Simulation summary

W(110) (clean surface), C atom (in CH3; bonded to 3 H, and to 3 W of the surface) of the adsorbed product of the step NMe2* → NMe* + CH3* (earlier: NMe2 is adsorbed alone), adsorption density 0.88 nm⁻²; RPBE ΔSCF on r2SCAN+rVV10 geometries (remark: its lab check passed, but had no case like this; the product may have lower forms); BE(C 1s) relative to the Fermi edge with single-line experimental calibration: 284.53 eV
monoclinic zirconium dioxide (space group P2$_{1}$/c), Mn atom occupying a Zr lattice site, overall spin moment 4 μB when the defect charge is -1, 5 μB when it is -2; r2SCAN (remark: from an extrapolated curve; such barriers missed their lab check, and real ones can be far lower); height of the crossing point above the initial-state minimum in the configuration coordinate diagram, electron capture at q = -1: 0.04 eV
amorphous mixed oxide of indium, gallium and zinc in the atomic proportions 1:4:1, O atom (bonded to 1 In, 2 Ga and 1 Zn; 2.44 Å from the defect) at interstitial H (charge -1; as a hydroxyl; nearest metals In at 2.4 Å, Ga at 2.5 Å, Ga at 2.7 Å, In at 2.8 Å and In at 2.8 Å); r2SCAN (remark: not checked against measurements; a learned potential made the glass; metals trap two of the electrons, and in HSE06 such forms are almost never as stable as charge +1; includes a lasting rearrangement of the glass; without the cell's charged background, about 0.2 eV higher per unit of positive charge; with the core hole its sign may differ); ΔE$_{B}$(O 1s, initial state) with respect to the pristine-film O average: 0.18 eV; ΔE$_{B}$(O 1s, initial state) with respect to the same site in the defect-free cell: -0.16 eV
cubic WN (tungsten mononitride) (space group Pm$\bar{3}$m), Ar at a vacancy trap on the W sublattice, Ar in V_W (3 W, 7 N nearby), displaced host N, solution energy with vacancy formation, μ_Ar = Ar gas, μ_W = elemental W; RPBE on rescaled r2SCAN geometries (remark: not checked against measurements); solution energy without ZPE correction: 7.79 eV; ZPE-corrected solution energy (ZPE from r2SCAN): 7.84 eV
4H-silicon carbide, complex formed by a C-on-Si antisite defect and a Mg atom occupying a Si lattice site, minimum-energy configuration at every charge state; DD-r2SCAN (remark: the spin is unsure; not checked against measurements); relaxation volume in charge state 0: 2.8 Å³; strain derivative of the formation energy in charge state 0 under tensile biaxial strain in the (001) plane: -122 meV/%; strain sensitivity of the defect formation energy under [100] uniaxial tensile stress, signed minimum over orientations (q = 0): -112 meV/%; rate of change of the formation energy with uniaxial-stress tensile strain along [100], q = 0, highest value over orientations: 60 meV/%
interstitial H in the Mo(100) subsurface, 1.3 hydrogen atoms per nm², in the most stable of the sites lying 2.15 to 4.3 Å under the surface; rev-vdW-DF2; hydrogen absorption energy E$_{abs}$ referenced to gas-phase 1/2 H$_{2}$ (negative values are exothermic): 0.47 eV
wurtzite AlN (space group P63mc), Hf on Al's site next to Hf on Al's site, charge 0, spin 1, about Cs symmetry, nucleus: Al with 4 N at 1.80 to 1.90 Å, 3.28 Å from the atom with the most spin; HSE06 (remark: the ground state is unsure; the isotropic part lacks core polarization); ²⁷Al isotropic hyperfine coupling constant: 35.9 MHz; ²⁷Al anisotropic hyperfine constant b (A∥ = a + 2b): 2.03 MHz
cubic TaC (tantalum carbide) (space group Fm$\bar{3}$m), migration of the S interstitial, lowest-energy state has S occupying a C site with that C displaced, partial pressures of H$_{2}$S and H$_{2}$ both 1 bar, assuming dilute solution and no compound; RPBE + harmonic transition-state theory on rescaled r2SCAN geometries and vibrations (remark: not checked against measurements; the small cell strains the interstitial, raising its energy; the small cell strains the saddle, raising its energy); log10 permeability in atoms/(m·s) at 100 °C: -116.7; log10 permeability in atoms/(m·s) at 400 °C: -56.0; log10 permeability in atoms/(m·s) at 800 °C: -27.7